First-principles data

Ag6V2O5(AsO4)2 in #15 was studied in r2SCAN, where its m_e* equals 3.20 m₀.
Li8CoO5F in #1 was studied in r2SCAN+U, where its formation energy equals -2.0 eV/atom.
TaNb6Sb in Amm2 was studied in r2SCAN, where its mean atoms-in-molecules (AIM) basin volume for Ta equals 18.9 Å³, its mean atoms-in-molecules (AIM) basin volume for Nb equals 17.3 Å³ and its mean atoms-in-molecules (AIM) basin volume for Sb equals 23.6 Å³.
Within r2SCAN, NpSi3 in Pm-3m is found to have a ħω_p of 3.17 eV, a root mean square (RMS) electron velocity on the Fermi surface of 3.64 ×10⁵ m/s and a ρ·λ of 19.1 ×10⁻¹⁶ Ω m².
Within r2SCAN, ordered Ba0.5Ca0.5SeO4 in #148 is found to have a convex hull distance ΔE_hull of 36 meV per atom, an E_coh of 4.47 eV/atom and a theoretical density of 4.26 g/cm3.
CuCoMnO4 in C2221 was studied in r2SCAN+U, where its V_zz at the Cu nucleus equals -20.4 ×10²¹ V/m², its asymmetry parameter of the electric field gradient at Cu equals 0.18, its magnitude of the Cu quadrupole coupling constant equals 109 MHz, its highest-frequency Cu NQR line equals 54.7 MHz, its V_zz at the Mn nucleus equals 1.92 ×10²¹ V/m² and its asymmetry parameter of the electric field gradient at Mn equals 0.97.
Within r2SCAN shifted to the HSE06 gap + spin-orbit coupling, NaPb2InCl6 in #146 is found to have a n_⊥c (λ = 589 nm) of 2.15 and a RI at 589 nm (along c) of 2.17.
Within HSE06, C15H10BrClO in #2 is found to have a calculated E_g (direct) of 2.89 eV and a calculated band gap with SOC of 2.89 eV.